A sheet of cobalt chloride (CoCl2) (-0.75% uniaxial strain along a shortest lattice vector) was studied in DFT-PBEsol, where its average nearest-neighbor distance ⟨dNN⟩ equals 2.381 Å, its thickness between the outermost atoms equals 2.670 Å, its minimum first-shell coordination distance d_min of Co equals 2.381 Å, its longest Co bond length in the first coordination shell equals 2.389 Å and its lateral strain ε_lat (in-plane) equals 0.578 %.
Within revPBE, AlV (P-6m2, #187) (+4.5% biaxial strain in the (0001) plane) is found to have a computed Eg of 0.00 eV.
Co3Cu2 (Immm) (-1.6% uniaxial strain along [100]) was studied in MEAM (force field), where its strain energy equals 1.736 meV per atom and its σ_uniaxial (tensile > 0) equals -3.087 GPa.
Within HSEsol, Cd5S3Se2 (R3m) (+3% biaxial strain in the (0001) plane) is found to have a computed Eg^dir of 1.551 eV.
Ru4CuAl5 (P-6m2) was studied in DFT-PBEsol, where its volume equals 13.7 Å³ per atom.
Bi2ZnSr2 (Ibam, #72) (on the lattice of Ba2ZnBi2) was studied in PBE+D3(BJ), where its computed Eg equals 0.00 eV.
MgZnTe2 (Cm) was studied in DFT-PBEsol, where its heat of formation equals -0.59 eV/atom.
Within PBE0, PbSiAs2 (R3m, #160) is found to have a computed Eg^dir of 1.285 eV.